1. ZrO2 [Pca21], (100) surface, 5.3 Å film: GGA-PBE (remark: doubtful: it includes the strain energy of another functional's geometry) surface energy 0.99 J/m2; vs experimental value: ZrO2 (monoclinic, P21/c): mean surface energy 2.9 J/m² (surface enthalpy, hydrated surface, averaged over facets, calorimetry on nanoparticles)
2. chalcopyrite copper gallium sulfide, neutral Cu self-interstitial (Cuᵢ), supercell size: 32 atoms: GGA-PBEsol calculated widest gap near the Fermi level 0.569 eV, calculated gap between filled and empty levels 0.000 eV; vs experimental value: undoped CuGaS2 (chalcopyrite, I-42d): band gap 2.54 eV (single crystal, 10 K, A-exciton series limit, E parallel c, exciton reflectivity spectra)
3. L12 Ni₃Pt [Pm3̄m], (111) surface, thickness t = 6.3 Å: GGA-PBEsol spin polarisation near the Fermi level -75.31 %, largest spin moment on one atom 0.855 μB
4. monoclinic Ni₃CoSi₄ [Pm], neutral Co on the Si site (Co_Si) (site 1 of 4), supercell size: 32 atoms: GGA-PBEsol mean outward shift of the defect site's first shell of neighbours 0.022 Å, largest shift of a host atom 0.175 Å
5. rhombohedral AsPI₆ [R3]: PBE+D3(BJ) static dielectric constant 19.8
6. orthorhombic BAlN₂ [Pmn2₁], (010) surface, thickness t = 20.2 Å: GGA-PBEsol surface energy 5.66 J/m2
7. schafarzikite-type NiSb₂O₄: PBE0 (remark: not the ground state) calculated widest gap near the Fermi level 3.441 eV, calculated gap between filled and empty levels 3.441 eV, largest spin moment on one atom 1.725 μB
8. monoclinic ordered Sn₀.₇₅Ge₀.₂₅Se₂ [P2/m]: revPBE+D3(BJ) (remark: doubtful: it includes the strain energy of another functional's geometry) formation energy -0.33 eV/atom
9. cubic YLa₃Se₄ [Pm3̄m]: vdW-DF density of states within about 0.4 eV of the Fermi level 0.659 states/eV per atom, highest zone-centre vibration of the computed cell 171.9 cm⁻¹, energy of mixing from LaSe and YSe in the Fm-3m structure 31.02 meV/atom
10. vanadium dioxide(R), neutral missing O atom (Va_O), V-rich limit, 24-atom supercell: GGA-PBE (remark: doubtful: it includes the strain energy of another functional's geometry) formation energy 0.25 eV
11. GaTe (gallium telluride), neutral missing Ga atom (v_Ga) (site 3 of 3) in a sheet, supercell size: 36 atoms: PBE+D3 (remark: doubtful) net spin moment of the cell 0.000 μB, largest spin moment on one atom 0.000 μB
12. defect chalcopyrite cadmium gallium selenide, neutral missing Cd atom (v_Cd), 35-atom host supercell, chemical potentials taken from the elemental phases: BLYP (remark: doubtful: it includes the strain energy of another functional's geometry) formation energy 2.33 eV
13. rhombohedral ordered Ga₀.₈Al₀.₂Sb [R3m]: GGA-PBE mean electron effective mass 0.02 m_e
14. rhombohedral In₃ScO₆ [R3]: GGA-PBEsol shear modulus (Hill average) 66.45 GPa, Young's modulus (Hill average) 176.5 GPa, elastic constant C11 287.4 GPa, elastic constant C12 152.1 GPa
15. HfTiCSi [Pmc21]: GGA-PBE density of states within about 0.4 eV of the Fermi level 0.368 states/eV per atom
16. monoclinic ZnPTe₃ [C2/m]: PET-OMat-S+D3(BJ) (machine-learned potential) formation energy -0.02 eV/atom